DFT results

Within rev-vdW-DF2, atomic O on CO-precovered Ir(111) (7.8 CO/nm²) (1.03 nm² cell) is found to have a d(O_ads–Ir_surf), shortest of 2.06 Å.